Compound  Space group  Case  Theory  Remark  Result
BaPbBO3Br  No. 143  (0001) in-plane biaxial strain of +2.4%, no out-of-plane cell relaxation  r2SCAN meta-GGA  -  average nearest-neighbor distance 1.975 angstrom; minimum first-shell distance around Ba 2.612 angstrom; distance from Ba to its farthest first-shell neighbor 2.612 angstrom
Hf3Si2  No. 127  (110) plane strained biaxially by -3%  HSE03  -  density of electronic states g(E) within roughly 0.2 eV on either side of the Fermi level 0.565 states/eV per atom; energy relative to the unstrained structure 30.95 meV per atom; half-trace of the in-plane stress tensor (compression negative) -9.327 GPa
La3Cd2  No. 139  -  SOGGA  -  theoretical band gap 0.00 eV
carborundum (SiC)  No. 44  (001) plane strained biaxially by -1.5%  DFT-LDA  -  energy relative to the unstrained structure 8.207 meV per atom; half-trace of the in-plane stress tensor (compression negative) -7.987 GPa
CsRbNa2Cd2O4  No. 8  -  MACE-MPA-0 (machine-learned potential)  -  ΔH_f -1.25 eV/atom
Fe3N2  No. 139  +1.5% uniaxial strain parallel to [100]  WC  not the ground state  density of electronic states g(E) within roughly 0.4 eV on either side of the Fermi level 1.176 states/eV per atom; largest atomic spin magnetic moment 2.423 Bohr magnetons
HfFeIrAl  No. 216  -  DFT (PBEsol)  -  polycrystalline shear modulus in the Voigt-Reuss-Hill approximation 116.7 GPa; Young's modulus (Voigt–Reuss–Hill average) 296.9 GPa; stiffness matrix element C11 368.1 GPa; stiffness matrix element C12 141.7 GPa; stiffness matrix element C44 119.1 GPa; ν_H 0.272
TiIrZnAl  No. 216  -  rVV10  -  polycrystalline shear modulus in the Voigt-Reuss-Hill approximation 39.80 GPa; Young's modulus (Voigt–Reuss–Hill average) 110.5 GPa; stiffness matrix element C11 172.7 GPa; stiffness matrix element C12 159.9 GPa; stiffness matrix element C44 104.0 GPa
HfNb3Ru2Zn2  No. 107  -  DFT (PBEsol)  -  transverse wave speed c_T in a polycrystalline solid 2.615 km s⁻¹; elastic Debye temperature θ_D 346.3 K
Pb3Sn2ZnTe6  C2/m  -  MACE-MPA-0 (machine-learned potential)  -  bulk modulus 28 GPa
BaVNiP2  No. 119  (110) plane strained biaxially by +1.6%  mTASK  -  net magnetic moment μ 0.24 μB/atom
trilithium niobate (Li3NbO4)  No. 139  pressurized to 3 GPa  TASK  -  theoretical band gap 2.07 eV